{"compound": "AgPS3", "space_group": "C2/m", "method": "r2SCAN+rVV10, with faces that a learned potential relaxed and DFT didn't", "formation energy of a 5 nm particle, from slabs that a learned potential relaxed and DFT didn't [eV per atom]": -0.192}
{"compound": "Nb8La3O24", "space_group": "C2/m", "method": "r2SCAN, with faces that a learned potential relaxed and DFT didn't", "formation energy of a 5 nm particle, from slabs that a learned potential relaxed and DFT didn't [eV per atom]": -3.014}
{"compound": "MnPdGe", "space_group": "P-62m", "system": "face: (1 1 0)", "method": "r2SCAN, with faces that a learned potential relaxed and DFT didn't", "formation energy of a 5 nm particle, from slabs that a learned potential relaxed and DFT didn't [eV per atom]": -0.234}
{"compound": "ZnAuMg", "space_group": "Pnma", "method": "r2SCAN+rVV10, with faces that a learned potential relaxed and DFT didn't", "formation energy of a 5 nm particle, from slabs that a learned potential relaxed and DFT didn't [eV per atom]": -0.242}